| crystal | space group | theory | longitudinal speed of sound in a polycrystal [km/s] | transverse speed of sound in a polycrystal [km/s] | elastic Debye temperature [K] |
|---|---|---|---|---|---|
| Cr4CoGaS8 | F-43m, No. 216 | MACE-MPA-0 (machine-learned potential) | 5.182 | 2.969 | 376.9 |